Simulation summary

Calculations on Al(dmap)(CH3)2 adsorbed on Cu(111) (dmap: 1-dimethylamino-2-propoxide) with rev-vdW-DF2 yield a nearest-neighbour O_ads–Cu_surf distance of 2.16 Å, an Al–C bond length in the adsorbate of 1.97 Å, a longest C–C bond in the adsorbed species of 1.55 Å, an Al–O bond length in the adsorbate of 1.82 Å, a C–O bond length in the adsorbate of 1.44 Å and an Al–N bond length in the adsorbate of 2.06 Å.